Simulation summary

Sb2SSeTe (P2_1/m), +3% biaxial strain in the (010) plane by r2SCAN+D3(BJ) => computed minimum direct band gap 0.703 eV
NaCaAt3 (P63/mmc), at 3 GPa by HSE06 => computed minimum direct band gap 2.297 eV
ordered Mg0.5Cd0.25Zn0.25O (Cm) by DD-r2SCANH => computed minimum direct band gap 4.162 eV
ordered K0.5Rb1.5PdH2 (Amm2), -0.8% uniaxial strain along [010] by TASK => computed minimum direct band gap 2.497 eV
Au2CdI4 (P-42m) by DD-RSH-CAM => computed minimum direct band gap 2.564 eV
Na3Ba2CaP2Sb (Amm2) by HISS => computed minimum direct band gap 1.798 eV
CaPbO2S (P4mm), on the lattice of CaSnO2S by HSE06 => computed minimum direct band gap 1.057 eV
ordered Mg0.5Zn0.5S (I-42d), at 4 GPa by HSE06 => computed minimum direct band gap 4.200 eV